First-principles data

Interstitial O in monoclinic HfO2 (space group P21/c) (net spin 1 μB at charge -1 and 0 μB at charge -2) was studied in HISS (remark: one charge is never the lowest (negative U); the host also self-traps holes; such barriers missed their lab check, and real ones can be far lower), where its Marcus capture barrier (hole capture at charge -2) equals 0.07 eV.